DFT results

## Ta4Mo3Fe(010) (Pmmm)
DFT-r2SCAN results
specific surface energy: 2.85 J m⁻²

## chalcopyrite BeGeAs2(114)
r2SCAN+rVV10 results
remark: may be polar
specific surface energy: 1.18 J m⁻²

## SnS(100)/KDyS2(10-14) interface
r2SCAN+rVV10 with HSE06 band edges results
remark: 4f levels left out
valence band lineup (film measured from the substrate): 1.29 eV
conduction band lineup (film measured from the substrate): -0.644 eV

## Ir3Si(001)/BiAlO3(11-20) stack
r2SCAN+rVV10 results
shortest interfacial contact distance: 1.66 Å